r2SCAN+rVV10 run on clean TiN(100) surface, SiH2I2 adsorbed on a full inhibitor layer of butanethiol (bound by BuSH → C4H9S* + ½ H2; 5.6 per nm²), supercell area of 1.78 nm² (remark: the reference layer relaxed to a lower form) finished: shortest Si–H distance between the molecule and an inhibitor (Si in the molecule, H in the inhibitor) = 3.06 Å, h(Si) of the precursor above the uppermost heavy atom of the unperturbed layer = 2.7 Å, Q_Bader(adsorbate) = 0.02 e